Ga2Te2S (Cc) | r2SCAN+rVV10 | mean atoms-in-molecules (AIM) charge on Ga 0.89 e | mean atoms-in-molecules (AIM) charge on Te -0.43 e | mean atoms-in-molecules (AIM) charge on S -0.90 e
Na2MnGe2S6 (Cc) | r2SCAN meta-GGA | mean atoms-in-molecules (AIM) charge on Na 0.88 e | mean atoms-in-molecules (AIM) charge on Mn 1.22 e | mean atoms-in-molecules (AIM) charge on Ge 1.43 e | mean atoms-in-molecules (AIM) charge on S -0.97 e